DFT results

Ca3PtZn3 [P-1] | r2SCAN | density of states within about 0.4 eV of the Fermi level: 0.562 states/eV per atom
WNb2TiC2 [Pm] | PBEsol | density of states within about 0.4 eV of the Fermi level: 0.523 states/eV per atom
LaPd6Bi [P4/mmm], Ni substituting for Pd (next to 4 La and 8 Pd), 1 in 24 | r2SCAN | density of states within about 0.4 eV of the Fermi level: 0.376 states/eV per atom
NiCu4 [I4/m] | HSE06 | density of states within about 0.4 eV of the Fermi level: 0.296 states/eV per atom